Calculated properties

According to r²SCAN+rVV10, a (001)-oriented surface of chalcopyrite ZnSnAs2 has a γ_surf of 0.9 J/m².